DFT results

According to MACE-MPA-0 (machine-learned potential), Pd<sub>7</sub>Al (space group #139) (-1.6% equibiaxial strain in (001)) has an E(ε) − E(0) of 3.084 meV/atom and a ⟨σ<sub>∥</sub>⟩ (tension positive) of -2.155 GPa. At the MACE-MPA-0 (machine-learned potential) level, TiOsFeAl (space group #216) (+3.6% equibiaxial strain in (001)) shows an E(ε) − E(0) of 41.35 meV/atom and a ⟨σ<sub>∥</sub>⟩ (tension positive) of 12.40 GPa. At the PET-OMat-S (machine-learned potential) level, YbMn<sub>2</sub>Ge<sub>2</sub> (space group #139) (+1.6% equibiaxial strain in (001)) (remark: not the ground state) shows an E(ε) − E(0) of 4.935 meV/atom and a ⟨σ<sub>∥</sub>⟩ (tension positive) of 2.896 GPa. According to PET-OMat-S (machine-learned potential), Au<sub>2</sub>CdGeS<sub>4</sub> (space group #31) (+1.6% equibiaxial strain in (100)) has an E(ε) − E(0) of 0.859 meV/atom and a ⟨σ<sub>∥</sub>⟩ (tension positive) of 0.341 GPa. At the PET-OMat-S (machine-learned potential) level, Zn<sub>6</sub>STe<sub>5</sub> (space group #156) (-3% equibiaxial strain in (10-10)) shows an E(ε) − E(0) of 13.53 meV/atom and a ⟨σ<sub>∥</sub>⟩ (tension positive) of -2.675 GPa. According to DFT-PBEsol, ordered Mg<sub>0.25</sub>Hg<sub>0.75</sub>S<sub>0.5</sub>Se<sub>0.5</sub> (space group #160) (-2% equibiaxial strain in (0001)) has an E(ε) − E(0) of 6.070 meV/atom and a ⟨σ<sub>∥</sub>⟩ (tension positive) of -1.804 GPa. According to MACE-MPA-0 (machine-learned potential), RhPt2AlGa (space group Cmmm) (-1.2% biaxial strain in the (100) plane) has an E(ε) − E(0) of 2.303 meV/atom and a ⟨σ<sub>∥</sub>⟩ (tension positive) of -1.976 GPa. According to PET-OMAD-S (machine-learned potential), HfNi<sub>2</sub>Si<sub>2</sub> (space group #139) (-0.5% axial strain in the [110] direction) has an E(ε) − E(0) of 0.182 meV/atom and a σ (uniaxial, tension positive) of -0.928 GPa.